First-principles data

Cd4HgZnSe3Te3 [Cm, monoclinic] by r2SCAN → energy of formation -0.56 eV/atom
K2WBr6 [Fm-3m, cubic] by r2SCAN (remark: doubtful) → density of states within about 0.4 eV of the Fermi level 0.769 states/eV per atom